Calculated properties

Compound & Space group & Functional & Incompressibility [GPa] \\
\hline
triclinic C₉H₁₀NO₉Sm & P-1, No. 2 & r2SCAN+rVV10 & 18 \\
cubic Ni₆In₂N (nickel indium nitride) & Fm-3m, No. 225 & r2SCAN & 176 \\